At the ωB97M(2)//PBE0-D3(BJ) level, the gas-phase reaction SiH2F2 → SiF2 + H2 (remark: not checked against measurements) shows a reaction enthalpy at 298 K of 137.4 kJ/mol. At the RPBE//rev-vdW-DF2 level, splitting of CHCO* into co-products CH* and CO* on the (10$\bar{1}$5) face of ruthenium shows an activation barrier from the adsorbed reactant of 0.25 eV. According to DFT (r2SCAN), diffusion of the Ti self-interstitial along the metastable form of the coincidence interface of C54 TiSi2(001) with N-terminated wurtzite AlN(000-1) (4:9 commensurate surface cells, twist angle 0.1°, in-plane strains of 2.5% and 1.9% in AlN, axes chosen so that a < b < c) (remark: this method missed its lab check; an idealized interface; the defect's lowest form includes an antisite, and might come apart; not relaxed in its magnetic state; the clean interface may be only metastable) has a segregation energy from the same defect in bulk TiSi2 (negative if bound) of -3.89 eV. According to r2SCAN-D4//ωB97X-D3(BJ), gaseous AlCl (name: aluminium monochloride) has an adiabatic ionization energy of 8.97 eV. At the RPBE//PBE0-D3(BJ) level, the gas-phase reaction IrH(CO)4 → Ir(CO)4 + H (remark: not checked against measurements) shows a reaction enthalpy at 298 K of 274.0 kJ/mol. According to B3LYP-D4/C-PCM, INT2 for aqueous H$_3$PO$_4$-assisted Si–N hydrolysis of the Si3N4 model cluster Si(NHSiH$_3$)$_3$-NH$_2$ (3 further explicit waters, etchant at 1 mol/L, associative path; at this point: adduct) has a Si-N distance (bond to the leaving group) of 2.039 Å, a Si-O distance (new bond) of 1.754 Å and an angle between the new bond and the bond to the leaving group of 178 degrees. According to optB86b-vdW, a parallel bilayer of ZrS2 on H-MoTe2 in AbA CaB stacking (sites lettered from the bottom, anions in capitals, strained to a common lattice) (remark: not checked against measurements; rough, as the gap is nearly or fully closed) has a valence band maximum relative to the vacuum above of -5.544 eV and a conduction band minimum relative to the vacuum above of -5.584 eV. At the LAK on r2SCAN geometries level, an O atom (neighbours Zn at 1.90 Å (which has 3 O), Zn at 1.96 Å (4 O), Zn at 2.07 Å (4 O), In at 2.23 Å (6 O); 2.18 Å from the defect) at an O vacancy (charge +1; the missing O was bonded to 1 In and 3 Zn; nearest metals Zn at 1.9 Å, Zn at 2.0 Å, Zn at 2.1 Å, In at 2.2 Å and Zn at 3.1 Å) in indium zinc oxide (amorphous, 1 In per 3 Zn) (remark: a learned potential made the glass; it may ionize in a larger cell; this form is never the stable one in HSE06) shows a net s spin on the atom (in its PAW sphere) of 0.005 electrons and a net p spin on the atom (in its PAW sphere) of 0.053 electrons. According to DFT (r2SCAN), rock salt ZnO with Mg on 33.3% of the cation sites (stress-free, one quasi-random Zn32Mg16O48 cell) (remark: the same calculation in r2SCAN+rVV10 missed its lab check) has an energy relative to the wurtzite phase of 65.0 meV per formula unit. According to DFT (r2SCAN), the N-terminated rock-salt TiN(111)/fcc Rh(111) interface (from bottom to top, interface supercell of 7:9 surface cells, strain no more than 0.9%, close-packed rows 19° off those of the crystal before) (remark: this method missed its lab check; an idealized interface; it has moments that may be an artifact) has a work of adhesion (between the lower TiN and the upper Rh) of 2.03 J/m². According to PBE0-D3(BJ)/SMD//B3LYP-D4 with no outer waters, the aqueous conversion of [Ce(C2H4NO2)(OH)(H2O)5]⁺ (distorted dodecahedral, doublet, ligand bound by 1 amine N and 1 carboxyl O) to [Ce(C2H4NO2)(OH)(H2O)4]⁺ (pentagonal bipyramidal, doublet, ligand bound by 1 amine N and 1 carboxyl O) (balanced by liquid water; ligand, in any protonation state: glycinate) (remark: not checked against measurements) has a standard Gibbs energy change at 25 °C of -3.2 kJ/mol. At the DFT (r2SCAN) level, phosphorus replacing oxygen in zinc monoxide (ZnO) (net charge -1 e) shows a displacement of P from the lattice site of 0.02 Å.